H_i in a-Ga-Zn-O (Ga:Zn = 1:1), structure 7, 162 atoms per cell by HSE06 (relaxed in HSE06) + transition-state theory with r²SCAN prefactors (remark: a learned potential made the glass; the activation energy is too high, to judge by measurements) => activation energy of the defect's diffusivity at charge +1, 100 to 400 °C 1.30 eV, common logarithm of the pre-exponential diffusion constant D₀ in cm² s⁻¹, charge state +1, 100 to 400 °C -1.3
Nb (Im-3m, #229), Zn at a substitutional site by RPBE (remark: the same calculation in PBEsol missed its lab check) => diagonal component of the isotropic elastic dipole tensor, P11 = P22 = P33 (positive for lattice expansion) -3.1 eV
rhombohedral Sb2Te3, P at an interstitial site, at the chemical-potential limit giving the lowest formation energy, Δμ(P) = 0 eV (elemental reference) by r²SCAN+rVV10 with HSE06 band edges + a hydrogenic model with r²SCAN's band mass (remark: an unsure finite-size correction; a lower state may be missing; not checked against measurements) => formation energy in the 0 charge state with the Fermi level at the valence band maximum 1.96 eV
monoclinic HfO2 (P21/c, #14), hafnium–oxygen divacancy, charge -3, spin 1/2, on the O site with 3 Hf at a mean 2.08 Å, about C1 symmetry, nucleus: O with 2 Hf at 1.93 Å, 3.74 Å from the atom with the most spin by DD-PBE0 on HSE06 geometries => isotropic part of the ¹⁷O hyperfine tensor -5.60 MHz, ¹⁷O anisotropic hfi parameter (A∥ − a)/2 -1.23 MHz, oxygen-17 quadrupole coupling constant (QCC) 1.59 MHz, Voronoi atomic spin population ρ 0.025 electrons
fluorine-passivated Si(100)-2×1 surface with one fluorine atom on each dimer atom, etch step (*Si)2(*SiF)Si• + Br2(g) → (*Si)2(*SiF)SiBr + Br(g) (the dangling bond taking Br from Br2), supercell cross-section 1.18 nm² by HSE06-D3(BJ)//r²SCAN+rVV10 (remark: not checked against measurements; other bonds change too) => desorption energy of the gas-phase product 1.73 eV
CO2(ads) on a-SiO2, OH site density 4.1 /nm², adsorbed without dissociation, 0.69/nm² by RPBE-D3//r²SCAN+rVV10 (remark: the same calculation in r2SCAN+rVV10 missed its lab check; one small patch, and a learned potential made the glass; the surface is metastable, as it has a lower form; at best metastable, as a reacted form is lower in r2SCAN+rVV10) => E_ads (negative for stable adsorption) -0.34 eV
reaction HNSi(g) → SiN(g) + H(g), parent molecule: iminosilylene by ωB97M-V//ωB97X-D3(BJ) (remark: not checked against measurements) => bond dissociation energy (BDE) at 0 K 5.47 eV
vapor-phase SiH3(OAc) splitting into neutral SiH3 and OAc fragments by ωB97M-V//ωB97X-D3(BJ) (remark: not checked against measurements) => bond dissociation energy (BDE) at 0 K 4.95 eV
reaction Ti(N(CH3)2)(NH3)* → Ti(N(CH3)2)* + NH3* on N/Ti-terminated TiN(100) by harmonic transition-state theory on RPBE//rev-vdW-DF2 => lg(k_fwd/s⁻¹) at 200 °C 7.3, lg(k_fwd/s⁻¹) at 300 °C 8.3, lg(k_fwd/s⁻¹) at 400 °C 9.0, log10(k_rev/s⁻¹) at 300 °C, per site at unit coverages 12.2
m-phase ZrO2(010) film between TiN(001) contacts with 5.5 added oxygen atoms per square nanometer, O atom (bonded to 1 H at 1.02 Å, 1 Ti at 2.02 Å and 1 Zr at 2.06 Å; bonded to the added H; 2.0 Å into the monoclinic ZrO2(010) from the electrode's outer plane) at H on O's site (2.0 Å into the monoclinic ZrO2(010) from the electrode's outer plane) in a stack by PBEsol ΔSCF on r²SCAN geometries (remark: atoms' shifts narrowly missed their lab check; one small model of the interface; includes a wider rearrangement of the stack; atoms move off their sites; the oxide's binding energies are probably too high) => O 1s XPS peak position in binding energy (EF = 0, calibrated to one measured peak) 530.96 eV
amorphous In-Ga oxide (In:Ga = 1:1), O atom (bonded to 2 In and 1 Ga; 2.60 Å from the defect) at an O vacancy holding one H (charge +1; as H on metal; the missing O was bonded to 2 In and 2 Ga; nearest metals In at 2.2 Å, Ga at 2.4 Å, Ga at 2.4 Å, In at 2.8 Å and Ga at 3.4 Å) by LAK on r²SCAN geometries (remark: such values missed their lab check; a learned potential made the glass) => ¹⁷O C_Q 5.27 MHz
Ta + Re system (two neutral atoms in free space), lowest-energy state found, separate α and β spatial orbitals by scalar-relativistic r²SCAN => ⟨S²⟩ value at R = 0.45 Å 0.00, ⟨S²⟩ value at R = 0.5 Å 2.01, ⟨S²⟩ value at R = 0.6 Å 2.00, ⟨S²⟩ value at R = 0.7 Å 2.00, ⟨S²⟩ value at R = 0.8 Å 0.94, ⟨S²⟩ value at R = 0.9 Å 0.71